Calculated properties

O-MoO<sub>2</sub>Br*-bearing amorphous TiO<sub>2</sub> surface with 4.1 OH per nm², made by O-H* + MoO<sub>2</sub>Br<sub>2</sub> → O-MoO<sub>2</sub>Br* + HBr, reaction MoO2Br* + H2 → MoHOBr(OH)*, 1.46 nm² supercell
functional: r2SCAN+rVV10
remark: one patch of a glass that a learned potential made; the precursor's own reaction is doubtful
d<sub>TS</sub>(H–O) of the bond formed in the reaction: 1.30 Å
d<sub>TS</sub>(Mo–H) of the bond formed in the reaction: 1.89 Å
interatomic H–H distance at the TS for a bond that breaks: 0.95 Å
lower bound on the imaginary frequency along the reaction coordinate at the transition state: 1347 1/cm

OH-terminated amorphous SiO<sub>2</sub> (4.1 OH nm⁻²), reaction Mo(MeCp)(CO)2(NO) → Mo(MeCp)(CO)(NO)* + CO (Mo(MeCp)(CO)2(NO) = dicarbonyl(methylcyclopentadienyl)(nitrosyl)molybdenum) at a full inhibitor layer of bis(dimethylamino)dimethylsilane (bound by SiMe2(NMe2)2 + H* → SiC4H12N* + C2H7N; 2.1 per nm²), less one molecule per cell,, in-plane cell area 1.45 nm², pressure of the gas 10 Pa
functional: transition-state theory on HSE06-D3(BJ)//r2SCAN+rVV10
remark: not checked against measurements; one patch of a glass that a learned potential made; the reference layer relaxed to a lower form; the slab has a lower form; with estimated vibrations
log10(k/s⁻¹) from the adsorbed state at 250 °C: -8.1